Computed values

At the DD-PBE0 + transition-state theory with r2SCAN prefactors level, interstitial H in amorphous In-Ga-Zn-O with an In:Ga:Zn atomic ratio of 5:1:6 (162-atom sample no. 4) (remark: a learned potential made the glass; the activation energy is too high, to judge by measurements) shows an Arrhenius activation energy of the defect diffusivity (q = +1, 100–400 °C) of 1.01 eV and a log10 of the diffusion pre-exponential factor D0 in cm²/s, charge state +1, 100 to 400 °C of -1.5.

According to HISS + transition-state theory with r2SCAN prefactors, oxygen vacancy point defect in non-crystalline Ga2O3 (mean over samples) (remark: a learned potential made the glass; not checked against measurements) has an Arrhenius activation energy of the defect diffusivity (q = +2, 100–400 °C) of 1.96 eV.

According to HSE06 (relaxed in HSE06) + transition-state theory with r2SCAN prefactors, a-InGaZnO4 containing one V_O (cooling rate = 3 K/ps) (168-atom sample no. 7) (remark: a learned potential made the glass; not checked against measurements) has an Arrhenius activation energy of the defect diffusivity (q = +2, 100–400 °C) of 1.33 eV and a log10 of the diffusion pre-exponential factor D0 in cm²/s, charge state +2, 100 to 400 °C of -2.5.

According to HISS + transition-state theory with r2SCAN prefactors, interstitial hydrogen in amorphous gallium zinc oxide (Ga:Zn = 1:5) (150-atom sample no. 5) (remark: a learned potential made the glass; the activation energy is too high, to judge by measurements) has an Arrhenius activation energy of the defect diffusivity (q = +1, 100–400 °C) of 1.38 eV and a log10 of the diffusion pre-exponential factor D0 in cm²/s, charge state +1, 100 to 400 °C of -0.1.

According to r2SCAN + transition-state theory, O vacancy in amorphous In–Ga–Zn–O with a cation ratio In:Ga:Zn of 4:2:3 (168-atom sample no. 3) (remark: a learned potential made the glass; not checked against measurements; corrected for the glass's own relaxation) has an Arrhenius activation energy of the defect diffusivity (q = +2, 100–400 °C) of 1.45 eV and a log10 of the diffusion pre-exponential factor D0 in cm²/s, charge state +2, 100 to 400 °C of -0.1.

At the HSE06 + transition-state theory with r2SCAN prefactors level, O vacancy in amorphous In–Ga–Zn–O with a cation ratio In:Ga:Zn of 1:1:4 (156-atom sample no. 1) (remark: a learned potential made the glass; not checked against measurements) shows an Arrhenius activation energy of the defect diffusivity (q = +2, 100–400 °C) of 1.67 eV and a log10 of the diffusion pre-exponential factor D0 in cm²/s, charge state +2, 100 to 400 °C of -1.6.

At the DD-PBE0 + transition-state theory with r2SCAN prefactors level, interstitial hydrogen in amorphous indium zinc oxide (In:Zn = 2:1) (mean over samples) (remark: a learned potential made the glass; the activation energy is too high, to judge by measurements) shows an Arrhenius activation energy of the defect diffusivity (q = +1, 100–400 °C) of 1.30 eV.

According to DD-PBE0 + transition-state theory with r2SCAN prefactors, interstitial H in amorphous In-Zn oxide (In:Zn = 1:2) (156-atom sample no. 3) (remark: a learned potential made the glass; the activation energy is too high, to judge by measurements) has an Arrhenius activation energy of the defect diffusivity (q = +1, 100–400 °C) of 1.47 eV and a log10 of the diffusion pre-exponential factor D0 in cm²/s, charge state +1, 100 to 400 °C of -0.3.

At the r2SCAN + transition-state theory level, an O vacancy in amorphous In-Ga-Zn oxide (In:Ga:Zn = 1:3:6) (154-atom sample no. 3) (remark: a learned potential made the glass; not checked against measurements) shows an Arrhenius activation energy of the defect diffusivity (q = +2, 100–400 °C) of 1.50 eV and a log10 of the diffusion pre-exponential factor D0 in cm²/s, charge state +2, 100 to 400 °C of -0.8.

According to HSE06 (relaxed in HSE06) + transition-state theory with r2SCAN prefactors, an O vacancy in amorphous In-Ga oxide (In:Ga = 1:1) (180-atom sample no. 3) (remark: a learned potential made the glass; not checked against measurements; corrected for the glass's own relaxation) has an Arrhenius activation energy of the defect diffusivity (q = +2, 100–400 °C) of 1.69 eV and a log10 of the diffusion pre-exponential factor D0 in cm²/s, charge state +2, 100 to 400 °C of -1.7.

At the HSE06 (relaxed in HSE06) + transition-state theory with r2SCAN prefactors level, O vacancy in amorphous In–Ga–Zn–O with a cation ratio In:Ga:Zn of 4:1:1 (174-atom sample no. 2) (remark: a learned potential made the glass; not checked against measurements; the highest saddle's energy is only estimated; corrected for the glass's own relaxation) shows an Arrhenius activation energy of the defect diffusivity (q = +2, 100–400 °C) of 1.50 eV and a log10 of the diffusion pre-exponential factor D0 in cm²/s, charge state +2, 100 to 400 °C of -1.5.

According to HSE06 + transition-state theory with r2SCAN prefactors, an O vacancy in amorphous In-Ga-Zn oxide (In:Ga:Zn = 5:1:3) (168-atom sample no. 3) (remark: a learned potential made the glass; not checked against measurements) has an Arrhenius activation energy of the defect diffusivity (q = +2, 100–400 °C) of 1.61 eV and a log10 of the diffusion pre-exponential factor D0 in cm²/s, charge state +2, 100 to 400 °C of -0.3.

According to r2SCAN + transition-state theory, O vacancy in amorphous In–Ga–Zn–O with a cation ratio In:Ga:Zn of 1:2:1 (mean over samples) (remark: a learned potential made the glass; not checked against measurements) has an Arrhenius activation energy of the defect diffusivity (q = +2, 100–400 °C) of 1.53 eV.

According to HSE06 + transition-state theory with r2SCAN prefactors, interstitial H in amorphous In-Ga-Zn-O with an In:Ga:Zn atomic ratio of 3:1:2 (mean over samples) (remark: a learned potential made the glass; the activation energy is too high, to judge by measurements) has an Arrhenius activation energy of the defect diffusivity (q = +1, 100–400 °C) of 1.22 eV.